monoclinic ZrO2 (space group P21/c), interstitial H, charge 0, spin 1/2, about C1 symmetry, nucleus: Zr with 7 O at 2.05 to 2.30 Å, 5.71 Å from the atom with the most spin
functional: HSE06
remark: hardly checked against measurements for such a metal; this charge is never the stable one; much of the isotropic part may be the PAW potential's error; the isotropic part is numerically unsure by about 3 MHz; the orbital term is left out, and may be large; the isotropic part lacks core polarization
⁹¹Zr principal hyperfine coupling constant of smallest magnitude: -5.23 MHz
intermediate-magnitude principal value of the ⁹¹Zr hyperfine tensor: -6.21 MHz
A(⁹¹Zr) principal value (largest in magnitude): -6.62 MHz